{"compound": "TaW2", "space_group": "No. 227", "system": "constrained to the TaV2 lattice", "method": "r2SCAN meta-GGA", "density of states within about 0.2 eV of the Fermi level [states/eV per atom]": 0.808, "Drude plasma energy (mean over directions) [eV]": 4.490, "resistivity times mean free path, ρλ (mean over directions) [10⁻¹⁶ Ω m²]": 9.399}
{"compound": "Sc2SnS4", "space_group": "No. 12", "method": "DFT-LDA", "volume [Å³ per atom]": 22.1}
{"compound": "Ag2ZnSnTe4", "space_group": "I-4", "system": "+2.25% biaxial strain in the (001) plane", "method": "GW (G0W0 from HSE06)", "calculated band gap [eV]": 0.93}
{"compound": "AgBSe2", "space_group": "No. 9", "system": "under an applied pressure of 4 GPa", "method": "r2SCAN meta-GGA", "remark": "doubtful: this method may have relaxed the cell to another structure than the given one", "volume [Å³ per atom]": 19.9}